DFT results

- orthorhombic Ba2MgBiSb [Cmc21]: r²SCAN+rVV10 and r²SCAN elastic constant C44 14.8 GPa, elastic constant C55 24.5 GPa, elastic constant C66 26.3 GPa